Simulation summary

Compound, Space group, Case, Theory, Remark, Result
cubic Ti2C, -, "neutral C self-interstitial, supercell size: 24 atoms, chemical potential limit: Ti-rich", PET-MAD-S 1.6 (machine-learned potential), -, formation energy 0.1 eV
HfAuAl (11-20) surface, P-6m2, slab thickness = 4.4 Å, DFT-r2SCAN, -, work function 4.6 eV
CsK2OsO4 (100) surface, I-4m2, slab thickness = 12.8 Å, DFT-PBEsol, -, work function 3.1 eV
MnPt2Ni9, P-3m1, -, DFT-PBEsol, -, formation energy -0.1 eV per atom
Nb3CN2, P-62m, "(10-10) surface, 4.4 Å film", PET-OMAD-S (machine-learned potential), -, surface energy 2.7 J/m²
Ca3InGa, -, "(001) film, about 8 Å thick ({110} on the underlying tetragonal axes), with Li for the outermost Ca", DFT-PBEsol, -, theoretical band gap 0.0 eV
VCr4Ir5, P4/mmm, -, DFT (LDA), -, density of states within about 0.4 eV of the Fermi level 1.059 states/eV per atom
SrCoSi, P4/nmm, "neutral interstitial N, supercell size: 24 atoms", DFT-r2SCAN, -, density of states within about 0.4 eV of the Fermi level 0.511 states/eV per atom
CsCl-type TiRu, -, "La replacing Ti, 12.5% La doping", DFT-HSE06, -, density of states within about 0.4 eV of the Fermi level 0.245 states/eV per atom
ordered Ta0.5Nb1.5C, Pmn21, "neutral vacancy on the Nb sublattice (site 1 of 3), 24-atom cell, chemical potentials of the pure elements", DFT-PBEsol, -, formation energy 5.1 eV
orthorhombic CaF2, -, "Ba replacing Ca, sublattice concentration 1/8", optB88-vdW, doubtful: it includes the strain energy of another functional's geometry, substitution energy 0.7 eV
Co5Ni, P-62m, -, PET-OMat-S (machine-learned potential), -, lowest optical phonon at the zone centre (negative if imaginary) 159.3 cm⁻¹
Cs2AgCl (001) surface, Cmcm, slab thickness = 9.8 Å, HISS, -, theoretical band gap 0.3 eV
Hf5Co2Au, I4/mcm, -, DFT-HSE06, -, density of states within about 0.4 eV of the Fermi level 0.665 states/eV per atom
TaReSi (10-10) surface, P-62m, slab thickness = 11.8 Å, DFT-r2SCAN, -, density of states within about 0.2 eV of the Fermi level 0.331 states/eV per atom
PtNi6, R-3, -, DFT-r2SCAN, -, volume 11 Å³ per atom